Computed values

compound; case; method; remark; result
amorphous In-Ga oxide (In:Ga = 2:1); "O atom (bonded to 2 In and 1 Ga; 2.56 Å from the defect) at an O vacancy holding one H (charge +1; as H on metal; the missing O was bonded to 1 In and 2 Ga; nearest metals Ga at 2.1 Å, Ga at 2.5 Å, In at 3.1 Å, Ga at 3.2 Å and Ga at 3.6 Å)"; DFT-r2SCAN; "such values missed their lab check; a learned potential made the glass"; "¹⁷O NMR quadrupolar coupling parameter C_Q 4.80 MHz; asymmetry parameter of the nuclear quadrupole interaction 0.72"
amorphous In-Ga-Zn-O (In:Ga:Zn = 2:1:2); O atom (bonded to 2 In and 2 Zn at 2.01 to 2.28 Å), defect-free, melt-quenched sample 1; LAK on r2SCAN geometries; "such values missed their lab check; a learned potential made the glass"; ¹⁷O NMR quadrupolar coupling parameter C_Q 3.46 MHz
non-crystalline In-Zn oxide of metal composition In:Zn = 1:1; "O atom (bonded to 4 In; 3.12 Å from the defect) at interstitial H (charge -1; as H on metal; nearest metals In at 1.8 Å, In at 2.0 Å, In at 2.9 Å, In at 2.9 Å and In at 3.0 Å)"; LAK on r2SCAN geometries; "such values missed their lab check; a learned potential made the glass; usually not the lowest form at this charge"; ¹⁷O NMR quadrupolar coupling parameter C_Q -2.25 MHz
amorphous In-Ga-Zn-O (In:Ga:Zn = 2:2:1); O atom (bonded to 2 In and 2 Ga at 1.89 to 2.57 Å), defect-free, melt-quenched sample 2; r2SCAN with semicore states; "such values missed their lab check; a learned potential made the glass"; ¹⁷O NMR quadrupolar coupling parameter C_Q -3.02 MHz
a-InGaZnO4 (low density, 5.24 g/cc); "O atom (bonded to 2 Ga and 1 Zn; 2.99 Å from the defect) at interstitial H (charge +1; as a hydroxyl; nearest metals In at 2.4 Å, In at 2.6 Å, Ga at 2.9 Å, Ga at 3.0 Å and Zn at 3.2 Å)"; LAK on r2SCAN geometries; "such values missed their lab check; a learned potential made the glass"; ¹⁷O NMR quadrupolar coupling parameter C_Q 4.97 MHz
amorphous In-Ga-Zn-O (In:Ga:Zn = 3:1:1); "O atom (bonded to 3 In; 2.62 Å from the defect) at interstitial H (charge -1; as H on metal; nearest metals In at 1.9 Å, In at 2.1 Å, In at 2.9 Å, In at 3.2 Å and In at 3.7 Å)"; HSE06 on r2SCAN geometries; "such values missed their lab check; a learned potential made the glass; usually not the lowest form at this charge; includes a lasting rearrangement of the glass; the sign means little, as η is near 1"; ¹⁷O NMR quadrupolar coupling parameter C_Q -4.51 MHz
amorphous In-Ga-Zn-O (In:Ga:Zn = 3:1:2); O atom (bonded to 3 In and 1 Zn at 2.02 to 2.32 Å), defect-free, melt-quenched sample 5; HSE06 on r2SCAN geometries; "such values missed their lab check; a learned potential made the glass"; ¹⁷O NMR quadrupolar coupling parameter C_Q 1.94 MHz
amorphous In-Ga-Zn-O (In:Ga:Zn = 2:1:3); "O atom (bonded to 2 In, 1 Ga and 1 Zn; 3.63 Å from the defect) at an O vacancy holding one H (charge -1; as H on metal; the missing O was bonded to 2 In and 2 Zn; nearest metals Zn at 1.9 Å, In at 1.9 Å, Zn at 2.3 Å, In at 2.6 Å and Zn at 3.7 Å)"; HSE06 on r2SCAN geometries; "such values missed their lab check; a learned potential made the glass; it may ionize in a larger cell; metals trap two of the electrons, and in HSE06 such forms are almost never as stable as charge +1; the sign means little, as η is near 1"; ¹⁷O NMR quadrupolar coupling parameter C_Q -2.01 MHz
amorphous In-Ga-Zn-O (In:Ga:Zn = 2:1:1); "O atom (bonded to 2 In and 1 Ga; to 2 In and 2 Ga without the defect; 3.26 Å from the defect) at an O vacancy (charge 0; the missing O was bonded to 1 In, 1 Ga and 1 Zn; nearest metals Zn at 1.5 Å, Ga at 1.7 Å, In at 2.1 Å, Ga at 2.9 Å and Zn at 3.5 Å)"; LAK on r2SCAN geometries; "such values missed their lab check; a learned potential made the glass"; ¹⁷O NMR quadrupolar coupling parameter C_Q -3.92 MHz
amorphous In-Ga-Zn-O (In:Ga:Zn = 1:2:1); "O atom (bonded to 2 Ga and 1 Zn; 3.28 Å from the defect) at an O vacancy (charge +2; the missing O was bonded to 2 Ga and 1 Zn; nearest metals Zn at 2.2 Å, Ga at 2.3 Å, Ga at 2.3 Å, Ga at 3.0 Å and Ga at 3.2 Å)"; LAK on r2SCAN geometries; "such values missed their lab check; a learned potential made the glass"; ¹⁷O NMR quadrupolar coupling parameter C_Q 4.65 MHz
amorphous In-Ga-Zn-O (In:Ga:Zn = 4:1:1); O atom (bonded to 4 In at 2.15 to 2.22 Å), defect-free, melt-quenched sample 1; DFT-r2SCAN; "such values missed their lab check; a learned potential made the glass"; "¹⁷O NMR quadrupolar coupling parameter C_Q -1.87 MHz; asymmetry parameter of the nuclear quadrupole interaction 0.52"
amorphous In-Ga-Zn-O (In:Ga:Zn = 1:1:2); "O atom (bonded to 1 In, 1 Ga and 2 Zn; 3.54 Å from the defect) at an O vacancy holding two H (charge +2; as one H on metal and a hydroxyl; the missing O was bonded to 2 In and 2 Zn; nearest metals Zn at 1.8 Å, In at 2.1 Å, In at 2.4 Å, Zn at 3.0 Å and Ga at 3.4 Å)"; LAK on r2SCAN geometries; "such values missed their lab check; a learned potential made the glass; the sign means little, as η is near 1"; ¹⁷O NMR quadrupolar coupling parameter C_Q 3.33 MHz